DFT results

- Re₃Ir in No. 221, +1% biaxial strain in the (001) plane: DFT (r2SCAN) mass density 21.24 g/cc, average nearest-neighbor distance 2.739 angstrom, distance from rhenium to the closest atom in its first coordination shell 2.739 angstrom, distance from rhenium to the furthest atom in its first coordination sphere 2.767 angstrom, perpendicular strain ε⊥ along the (001) normal -1.061 %
- Mg₂YAsO₆ in No. 146, R3 order with 100% unlike pairs: DD-RSH-CAM computed band gap 7.41 eV
- TiGe₂O₆ in No. 162: DFT (r2SCAN) mass density 5.543 g/cc, average nearest-neighbor distance 1.902 angstrom, unit-cell parameter a 4.813 angstrom, cell length c 4.318 angstrom, average distance from the Ti site to its 6 nearest neighbors 1.992 angstrom
- Cs₂CuTlF₆ in No. 225, on the lattice of Rb2CuTlF6: DFT-PBEsol DOS near EF (about ±0.2 eV) 0.268 states/eV per atom, spin polarization P close to the Fermi level -70.02 %, maximum local spin moment 0.266 Bohr magnetons
- WOBr₄ (tungsten oxytetrabromide) in No. 79: GLLB-SC conduction-band effective mass 1.10 m0
- CaGeTe₂ in No. 123: PET-MAD-S 1.6 (machine-learned potential) lowest optical phonon frequency at Γ (imaginary shown as negative) -120.1 cm^-1
- C₂Cl₆Zn in No. 14, at 2 GPa: DSH computed minimum direct band gap 6.410 eV
- RuAg in Pm-3m: PBEsol+DMFT computed band gap 0.00 eV
- TaSiC2 in P-4m2: DFT (r2SCAN) DOS near EF (about ±0.2 eV) 0.506 states/eV per atom, average electron speed at the Fermi level 4.167 10⁵ m/s
- Hf4GaGeB2 in P-6m2, on the lattice of Hf4GaGeC2: PET-MAD-S 1.6 (machine-learned potential) Hill-averaged shear modulus GH 75.20 GPa, aggregate Young's modulus Y (VRH) 192.4 GPa, single-crystal elastic constant C11 214.6 GPa, single-crystal elastic constant C12 86.71 GPa, single-crystal elastic constant C13 120.3 GPa, single-crystal elastic constant C33 235.6 GPa
- V₄Nb₄Mo in No. 139: DFT (r2SCAN) mass density 7.918 g/cc, average nearest-neighbor distance 2.679 angstrom, unit-cell parameter a 9.455 angstrom, cell length c 3.150 angstrom, average distance from the V site to its 14 nearest neighbors 2.896 angstrom
- NbRu₃ in No. 139: DFT-PBEsol average volume per atom 14.3 A^3/atom
- PbH₄ in No. 15: G0W0+BSE refractive index at 589 nm including excitonic effects 1.888
- RuPt₃ in No. 129, at 10 GPa: hybrid DFT (HSE06) computed band gap 0.00 eV
- AgH₂OCl in No. 51, +1% biaxial strain in the (001) plane: DFT (LDA) conduction-band effective mass 0.35 m0
- W₄NbMo₅ in No. 123, on the lattice of Ta4NbMo5: DFT (r2SCAN) computed band gap 0.00 eV